Calculated properties

[DFT (r2SCAN)] BaTm2O4 in Pnma: n-type DOS effective mass = 0.69 m_0, Nc at 300 K = 1.4e+19 cm⁻³, energy separation to the next conduction band = 0.41 eV, valence-band hole effective mass = 2.7 m_0, mh* (DOS) = 3.1 m_0, effective DOS Nv (T = 300 K) = 1.4e+20 cm⁻³